DFT results

- Sc2HfCu, (110) film, about 9 Å thick (on the ordered crystal's own axes), with Mn for the outermost Cu: HSE06 workfunction 3.49 eV
- Ga$_4$CuPt in P4/mmm, no. 123, (101) surface plane, 10.1 Å film: HISS+SOC workfunction 4.28 eV
- In$_3$Ti in I4/mmm, no. 139, (100) surface plane, 8.3 Å film: r2SCAN workfunction 4.32 eV
- CaPdAuGa2, (100) film, about 8 Å thick (on the ordered crystal's own axes): vdW-DF3-opt1 workfunction 4.06 eV
- AuAl in Pnma, (010) surface, 5.3 Å film: PBEsol workfunction 4.25 eV
- Pd$_7$Pt$_3$ in C2/m, no. 12, (100) surface plane, 13.7 Å film: HSEsol workfunction 5.14 eV
- LaPd5Ag2 in I4/mmm, (100) surface, 10.4 Å film: r2SCAN+rVV10+SOC workfunction 4.20 eV
- Ru$_3$Ca$_2$O$_8$ in C2/m, no. 12, (110) surface plane, 9.9 Å film: r2SCAN workfunction 4.41 eV
- In$_3$Rh$_2$Sc$_3$ in P-62m, no. 189, (10-10) surface plane, 12.8 Å film: HSE06 workfunction 3.46 eV
- post-perovskite IrCaO$_3$, (110) surface plane, 12.1 Å film: BLYP workfunction 4.31 eV
- PdIrSi$_2$ in P2$_1$/m, no. 11, (010) surface plane, 8.8 Å film: HSE06 workfunction 4.81 eV
- Sc2Au4ZnGa in R-3m, (10-10) surface, 6.6 Å film: r2SCAN workfunction 3.99 eV
- Cu$_5$Ag in Cmmm, no. 65, (100) surface plane, 10.9 Å film: LDA workfunction 4.92 eV
- Fe$_4$Mo in I4/m, no. 87, (101) surface plane, 7.9 Å film: optPBE-vdW (remark: doubtful) workfunction 4.44 eV
- VTaSi in Pnma, no. 62, (001) surface plane, 3.9 Å film: r2SCAN workfunction 4.56 eV
- Sn$_2$Ca in R-3m, no. 166, (11-20) surface plane, 11.1 Å film: LDA workfunction 3.72 eV
- MgZrNi2 in Amm2, (010) surface, 10.1 Å film: r2SCAN+rVV10 workfunction 3.84 eV
- TaHf$_2$Se$_6$ in C2/m, no. 12, 2D sheet, 2 layers: rev-vdW-DF2 (remark: doubtful) workfunction 5.16 eV
- W$_5$V$_4$Nb in P4/mmm, no. 123, (110) surface plane, 8.7 Å film: r2SCAN+SOC workfunction 4.84 eV
- Au$_3$Mn, thin (100)-oriented layer, about 8 Å thick, with Ag for the outermost Au: r2SCAN workfunction 4.31 eV
- CuAg in P4/nmm, no. 129, (100) surface plane, 8.5 Å film: r2SCAN workfunction 4.26 eV
- BaGa3 in P63/mmc, (10-11) surface, 10.9 Å film: r2SCAN workfunction 3.52 eV
- CoPS in Pmn21, (010) surface, 13.1 Å film: LDA (remark: doubtful) workfunction 5.04 eV
- GaAuCa$_2$ in Fm-3m, no. 225, (110) surface plane, 10.2 Å film: r2SCAN workfunction 3.15 eV